{"formula": "the reaction Ru(tmm)(CO)3* → Ru(CO)3* + tmm* on Ru(0001) precovered with 5.0 O per nm²", "case": "1.59 nm² cell, tmm: trimethylenemethane", "xc": "r²SCAN+rVV10//rev-vdW-DF2", "remark": "the same calculation in rev-vdW-DF2 missed its lab check on clean surfaces' barriers; DFT didn't follow the whole path", "activation barrier from the adsorbed reactant [eV]": 0.57, "energy of the transition state relative to the gas-phase reactant [eV]": -2.52}
{"formula": "IrH(PF3)3* ⟶ Ir(PF3)3* + H* at the Si-terminated (011) facet of IrSi (lattice constants b < a < c)", "xc": "RPBE//rev-vdW-DF2", "activation barrier from the adsorbed reactant [eV]": 0.02}